DFT results

1. HoErNCl3 [C2/m, No. 12]: r2SCAN+rVV10 E_form -2.55 eV per atom